Computed values

* ZrSn4S2Se8 (No. 8): r²SCAN+D3(BJ)+SOC hole mass (harmonic mean over directions) 0.491 m_e
* SrAgBiSe3 (No. 11): GW (G₀W₀@r²SCAN) calculated widest gap near the Fermi level 1.528 eV, calculated gap between filled and empty levels 1.528 eV
* CaMgMo2O8 (No. 89): HSE03 (remark: doubtful: it includes the strain energy of another functional's geometry) energy of mixing from CaMoO4 and MgMoO4 in the P4/nbm structure 22.47 meV/atom
* ordered Mg0.25Cd0.75IrRhAl (No. 215): DFT (r2SCAN) formation energy -0.54 eV per atom